Calculated properties

According to r2SCAN with HSE06 band edges, I on Ge's site in diamond-cubic Ge [Fd-3m] (remark: this method missed its lab check) has a lower end of the stable charge-state range of 0.00 e.